## adsorbed B₂H₆ on fluorinated monoclinic-phase HfO₂(001) with a bridging F density of 7.6 nm⁻², coverage 0.95 per nm², reacted: 1 of its B on 1 O, 1 of its B on 1 Hf, 1 of its H on 1 Hf, rearranged, and in the adsorbate 1 B-H bond opened
HSE06-D3//r2SCAN+rVV10 results
remark: not checked against measurements; one of several forms of this termination; the surface is metastable, as it has a lower form; other products may be lower
reactive adsorption energy from the gas (negative if exothermic): -0.93 eV

## CF₃COOH on β-Si₃N₄(0001) with surface coverages of 6.0 NH₂/nm² and 6.0 NH/nm², coverage 0.67 per nm², reacted: split into C2O2F3 (unbound) and H (on N), 1 O-H bond opened
HSE06-D3//r2SCAN+rVV10 results
remark: not checked against measurements
reactive adsorption energy from the gas (negative if exothermic): -1.14 eV

## ZnEt2 adsorbed on bare AlN(10-10), coverage 0.59 per nm², reacted: split into ZnC2H5 (on N) and C2H5 (on Al), 1 Zn-C bond opened
rev-vdW-DF2//r2SCAN+rVV10 results
remark: not checked against measurements; other products may be lower
reactive adsorption energy from the gas (negative if exothermic): -2.46 eV

## O₃ on the bare p(2×2)-reconstructed Ge(100) surface with buckled dimers, coverage 0.78 per nm², reacted: split into O (on Ge) and O2 (on Ge), 1 O-O bond opened
RPBE-D3//r2SCAN+rVV10 results
remark: the same calculation in r2SCAN+rVV10 missed its lab check; other products may be lower
reactive adsorption energy from the gas (negative if exothermic): -5.16 eV

## acetylacetone (enol) adsorbed on bare rutile SnO2(110), coverage 0.78 per nm², reacted: split into C5H7O2 (on Sn) and H (on O), 1 O-H bond opened
ωB97M-V//r2SCAN+rVV10 results
remark: depends on the slab's thickness; other products may be lower
reactive adsorption energy from the gas (negative if exothermic): -3.47 eV

## hexafluorobutadiene adsorbed on Si(100)-(2×1), with one NH2 and one H on each dimer, and every NH2 on the same side of the row, coverage 0.85 per nm², reacted: C4H4N2F6 (with H4N2 from the surface, on Si)
rev-vdW-DF2//r2SCAN+rVV10 results
remark: not checked against measurements; other products may be lower
reactive adsorption energy from the gas (negative if exothermic): -1.14 eV

## TiCl₄ on pristine hexagonal wurtzite ZnO(10-10), coverage 0.75 per nm², reacted: split into TiCl3 (on O and Zn) and Cl (on Zn), 1 Ti-Cl bond opened
ωB97M-V//r2SCAN+rVV10 results
remark: not checked against measurements; other products may be lower
reactive adsorption energy from the gas (negative if exothermic): -3.62 eV

## RuO₄ on clean RuAl(110), coverage 1.00 per nm², reacted: split into RuO2 (on Al and Ru) and 2 × O (on Al and Ru), 2 Ru-O bonds opened
rev-vdW-DF2 results
remark: the same calculation in r2SCAN+rVV10 missed its lab check; other products may be lower
reactive adsorption energy from the gas (negative if exothermic): -6.47 eV

## InMe3/W(110) adsorption system with no coadsorbates, coverage 0.88 per nm², reacted: split into InCH3 (on W) and 2 × CH3 (on W), 2 In-C bonds opened
vdW-DF2 results
remark: the same calculation in r2SCAN+rVV10 missed its lab check
reactive adsorption energy from the gas (negative if exothermic): -2.57 eV

## SiH2I2 adsorbed on bare bixbyite Y2O3(111), coverage 0.52 per nm², reacted: split into SiH2I (on O and Y) and I (on Y), 1 I-Si bond opened
r2SCAN+rVV10 results
remark: not checked against measurements; other products may be lower
reactive adsorption energy from the gas (negative if exothermic): -4.40 eV

## SiH4 adsorbed on bare TiN(111), ending in Ti, coverage 1.08 per nm², reacted: split into SiH2 (on Ti) and 2 × H (on Ti), 2 Si-H bonds opened
RPBE results
remark: the same calculation in r2SCAN+rVV10 missed its lab check; the slab's magnetism is unchecked
reactive adsorption energy from the gas (negative if exothermic): -3.75 eV

## CF₂ adsorbed on an amorphous Si₂N₂O surface terminated with 1.7 NH₂, 3.4 OH and 3.4 NH groups per nm², coverage 0.85 per nm², reacted: its C on 1 N and 1 Si, inserted into a surface bond, and in the surface 1 Si-N bond opened
RPBE-D3//r2SCAN+rVV10 results
remark: not checked against measurements; one small patch, and a learned potential made the glass; the surface is metastable, as it has a lower form; other products may be lower
reactive adsorption energy from the gas (negative if exothermic): -1.84 eV

## SiMeCl3 adsorbed on bare Ru(0001), coverage 0.99 per nm², reacted: split into SiCH3Cl2 (on Ru) and Cl (on Ru), 1 Si-Cl bond opened
rev-vdW-DF2 results
remark: the same calculation in r2SCAN+rVV10 missed its lab check; other products may be lower
reactive adsorption energy from the gas (negative if exothermic): -2.84 eV

## Al(NMe2)3 adsorbed on α-quartz SiO2(0001) with 9.7 geminal silanols per nm², coverage 0.70 per nm², reacted: AlC6H20N3 (with H2 from the surface, on O)
ωB97M-V//r2SCAN+rVV10 results
remark: the same calculation in r2SCAN+rVV10 missed its lab check; counts from the monomer, though the vapour can be largely dimers; other products may be lower
reactive adsorption energy from the gas (negative if exothermic): -2.43 eV

## PH₃ adsorbed on the bare (111) facet of Ir, coverage 0.98 per nm², reacted: split into PH2 (on Ir) and H (on Ir), 1 P-H bond opened
RPBE results
remark: the same calculation in r2SCAN+rVV10 missed its lab check; other products may be lower
reactive adsorption energy from the gas (negative if exothermic): -1.77 eV

## RuO₄ adsorption complex on Si₀.₅Ge₀.₅(100)-(2x1) at an hydrogen coverage of one atom per dimer atom, coverage 0.82 per nm², reacted: split into RuO3 (on Ge and Si) and O (on Si), 1 Ru-O bond opened
r2SCAN+rVV10 results
remark: not checked against measurements; one random arrangement of the alloy; other products may be lower
reactive adsorption energy from the gas (negative if exothermic): -4.66 eV